LDA run on monoclinic CdHgMgTe4Zn (Cm, No. 8) finished: atomic volume = 31 Å^3/atom
PET-MAD-S 1.6 (machine-learned potential) run on Hg3STe2 (Cc) finished: formation energy per atom = -0.2 eV per atom
LDA run on In3AsS2Se4 (Cm) finished: calculated minimum vertical band gap = 0.401 eV
HSE06 run on inverse spinel cadmium orthostannate (Imma, No. 74) (remark: doubtful: it includes the strain energy of another functional's geometry) finished: total-energy difference E − E_Pbam = 2.630 meV atom⁻¹
r²SCAN run on orthorhombic AlB4Cd (Immm, No. 71) finished: formation energy per atom = 0.3 eV per atom
HSE06 run on tetragonal Ta3V (P4/mmm, No. 123) finished: calculated bandgap = 0.0 eV
OFR2 run on monoclinic Au2Cs3P2Rb (Pm, No. 6) finished: orientationally averaged effective hole mass (harmonic average) = 1.043 m0
PBEsol run on Al2PSb (Pmc21), -1.2% uniaxial strain along [001] (remark: without LO-TO splitting) finished: highest-frequency Γ mode without LO–TO splitting = 426 cm-1
r2SCAN0 run on trigonal Cu2F6Sr (P-31m, No. 162) finished: atomic volume = 14 Å^3/atom
MS2 run on cubic AgAlLiSc (F-43m, No. 216) finished: formation energy per atom = -0.4 eV per atom
SOGGA run on trigonal CSi3 (P3m1, No. 156), at 12 GPa finished: atomic volume = 12 Å^3/atom
r²SCAN run on rhombohedral F6Na8S (R-3, No. 148) (remark: doubtful) finished: orientationally averaged effective hole mass (harmonic average) = 8.925 m0
PBEsol run on rhombohedral KNbO3 (R3m), +1.5% shear strain between [11-20] and [1-100] finished: calculated bandgap = 2.1 eV
optB88-vdW run on monoclinic tungsten pentafluoride (WF5) (C2/c, No. 15), (001) biaxial strain, ε = +2.4% finished: atomic volume = 13 Å^3/atom
PET-OMAD-S (machine-learned potential) run on tetragonal Ta2Ti5 (I4/mmm, No. 139) finished: Voigt–Reuss–Hill shear modulus = 11.39 GPa, E_VRH = 33.06 GPa, elastic modulus C11 = 115.3 GPa, elastic modulus C12 = 113.1 GPa, elastic modulus C13 = 102.7 GPa, elastic modulus C33 = 143.9 GPa
N12 run on TaSnSe2 (P-6m2) finished: density of states N(E) averaged over approximately EF ± 0.4 eV = 0.415 states/eV per atom